vdW-DF3-opt1 run on Y3Cu2AgAl3 (P-6) (remark: doubtful: it includes the strain energy of another functional's geometry) finished: ΔE_mix vs. P-62m YAgAl and P-62m YCuAl = -3.800 meV atom⁻¹